DFT results

compound & space group & system & theory & remark & result \\
\hline
Hf$_3$Ti$_2$In & Cmmm & - & optPBE-vdW & - & mean density of states in a window of roughly ±0.2 eV centred on E$_F$ 1.249 states/eV per atom \\
LuHI & R$\bar{3}$m & - & r2SCAN meta-GGA & doubtful: the average over energy may be far from the value at the Fermi level itself, and can even change the other way & mean density of states in a window of roughly ±0.2 eV centred on E$_F$ 0.201 states/eV per atom \\
HfZrCSe & R3m & - & HSE06 hybrid DFT & - & mean density of states in a window of roughly ±0.2 eV centred on E$_F$ 0.083 states/eV per atom \\
MgAuAl$_4$ & C2/m & - & TASK & - & mean density of states in a window of roughly ±0.2 eV centred on E$_F$ 0.312 states/eV per atom \\
Si5C3Ge2 & I-4m2 & +0.8% biaxial strain in the (001) plane & HISS & - & mean density of states in a window of roughly ±0.2 eV centred on E$_F$ 0.063 states/eV per atom; average of the two in-plane principal stresses (tension taken as positive) 2.533 GPa \\
A15 Ta$_3$Au & - & +1% uniaxial deformation along [001] & LDA (VWN) & - & mean density of states in a window of roughly ±0.2 eV centred on E$_F$ 1.494 states/eV per atom \\
CaCrMnP2 & I-4m2 & +3% biaxial strain in the (100) plane, other dimensions held & HSE06 hybrid DFT & - & mean density of states in a window of roughly ±0.2 eV centred on E$_F$ 0.319 states/eV per atom; spin polarization near the Fermi level 27.94 %; highest spin moment of any atom 3.927 μ_B; elastic strain energy 9.960 meV atom⁻¹; average of the two in-plane principal stresses (tension taken as positive) 2.871 GPa \\
YCuPdIn & F$\bar{4}$3m & at the lattice parameters of YPtPdIn & GGA-PBEsol & - & mean density of states in a window of roughly ±0.2 eV centred on E$_F$ 0.588 states/eV per atom; mean Fermi velocity ⟨v$_F$⟩ 5.575 10⁵ m/s; orientationally averaged unscreened plasma frequency 5.224 eV; orientation-averaged ρλ product 11.05 10⁻¹⁶ Ω m² \\
CaRh$_2$TlSn & I4mm & P = 5 GPa & HSE12s & - & mean density of states in a window of roughly ±0.2 eV centred on E$_F$ 0.333 states/eV per atom \\
YCoSn2 & Cmcm & - & r2SCAN meta-GGA & - & mean density of states in a window of roughly ±0.2 eV centred on E$_F$ 0.457 states/eV per atom \\
YNiAuZn & R3m & under biaxial strain of +2.25% in the (0001) plane, other dimensions fixed & GGA-PBEsol & - & mean density of states in a window of roughly ±0.2 eV centred on E$_F$ 0.578 states/eV per atom; mean Fermi velocity ⟨v$_F$⟩ 5.297 10⁵ m/s; elastic strain energy 13.83 meV atom⁻¹; average of the two in-plane principal stresses (tension taken as positive) 5.147 GPa \\
MgHf$_3$N$_4$ & Pm$\bar{3}$m & - & vdW-DF3-opt1 & - & mean density of states in a window of roughly ±0.2 eV centred on E$_F$ 0.150 states/eV per atom \\
BaAuZn$_2$ & R$\bar{3}$m & at the lattice parameters of BaPdZn$_2$ & WC & - & mean density of states in a window of roughly ±0.2 eV centred on E$_F$ 0.690 states/eV per atom; mean Fermi velocity ⟨v$_F$⟩ 5.123 10⁵ m/s \\
Rb$_2$RuClBr$_5$ & I4mm & - & optB88-vdW & - & mean density of states in a window of roughly ±0.2 eV centred on E$_F$ 0.627 states/eV per atom; spin polarization near the Fermi level -99.68 %; highest spin moment of any atom 1.379 μ_B \\
Au$_3$In & I4/mmm & - & GGA-PBEsol & - & mean density of states in a window of roughly ±0.2 eV centred on E$_F$ 0.305 states/eV per atom; mean Fermi velocity ⟨v$_F$⟩ 10.89 10⁵ m/s; orientationally averaged unscreened plasma frequency 7.575 eV; intraband plasma frequency ω$_p$ (E ∥ ab) 7.904 eV; ħω_p,c 6.872 eV; orientation-averaged ρλ product 10.50 10⁻¹⁶ Ω m² \\
LaCu$_2$Au & P4/mmm & - & r²SCAN+D3(BJ)-ATM+SOC & - & mean density of states in a window of roughly ±0.2 eV centred on E$_F$ 0.579 states/eV per atom; mean Fermi velocity ⟨v$_F$⟩ 4.851 10⁵ m/s \\